Simulation summary

otherwise H-passivated Si(001)-2×1 surface, reaction SiH3* → SiH* + H2(g) (elimination from an adsorbed fragment; the group's H leaves with one of its own H atoms) at the two atoms of one dimer (Ge-SiH3 and Ge-H), in-plane supercell area 2.36 nm² by transition-state theory on HSE06-D3(BJ)//r2SCAN+rVV10 (remark: not checked against measurements) → log10 of the rate constant of crossing the barrier in s⁻¹ (400 °C) -2.6, log10 of the rate constant of crossing the barrier in s⁻¹ (600 °C) 1.1, log10 of the rate constant of crossing the barrier in s⁻¹ (800 °C) 3.4, log10 of the rate constant of crossing the barrier in s⁻¹ (1000 °C) 5.0
2×1-reconstructed Si(100) with each dimer atom terminated by one H, reaction Si-H* + AlEt3 → Si-AlEt2* + C2H6 (ligand exchange on a hydrogen-ended surface), in-plane supercell area 1.18 nm² by transition-state theory on ωB97M-V//r2SCAN+rVV10 (remark: not checked against measurements) → log10 of the rate constant of crossing the barrier in s⁻¹ (from the adsorbed state, 100 °C) -2.6, log10 of the rate constant of crossing the barrier in s⁻¹ (from the adsorbed state, 200 °C) 0.6, log10 of the rate constant of crossing the barrier in s⁻¹ (from the adsorbed state, 300 °C) 2.7, log10 of the rate constant of crossing the barrier in s⁻¹ (from the adsorbed state, 400 °C) 4.1
α-cristobalite SiO2(101) with 4.9 F per nm², etch step (*O)SiF3 + *Si-F → *O-*Si + SiF4(g) (SiF4 leaving, with a neighbour's F; once the site has reacted with 2 HF), 1.63 nm² cell by transition-state theory on ωB97M-V//r2SCAN+rVV10 with a CCSD(T) cluster correction (remark: r2SCAN+rVV10 missed its lab check on barriers; a lower path may exist) → log10 of the rate constant of crossing the barrier in s⁻¹ (25 °C) -41.6, log10 of the rate constant of crossing the barrier in s⁻¹ (250 °C) -18.6, log10 of the rate constant of crossing the barrier in s⁻¹ (600 °C) -6.4